{"formula": "VMnNaO₄", "sg": "No. 63", "xc": "r2SCAN+U", "nearest neighbours (V–O) [Å]": 1.69, "nearest neighbours (Mn–O) [Å]": 2.09, "nearest neighbours (Na–O) [Å]": 2.23}